Calculations on Ir solute atom at the [1-10]-axis Σ3 symmetric tilt CSL boundary on the (112) plane of bcc Mo (1 solute atom per 0.73 nm²) with r2SCAN (remark: not checked against measurements) yield an energy change on moving the solute from a substitutional site in bulk Mo to its most stable site on either fracture surface of -0.92 eV.